Computed values

## bare W(110), surface W atom (bonded to 10 W, and to C of the adsorbate; level with the adsorbate-free surface's top heavy atom) beside the adsorbed product of the step GaMe3 → GaMe2* + Me*, coverage 0.88 per nm²
RPBE ΔSCF on r²SCAN+rVV10 geometries results
remark: its lab check passed, but had no case like this; the product may have lower forms
W 4f7/2 binding energy (referenced to the Fermi level, calibrated to one measured line): 31.19 eV
ΔEB(W 4f7/2) relative to the substrate line: -0.20 eV